First-principles data

Formula; Symmetry; System; Theory; Calculated band gap [eV]
HfCu2Se3 (110) surface; C2/m; film thickness 11.2 Å; DFT (PBEsol); 0.7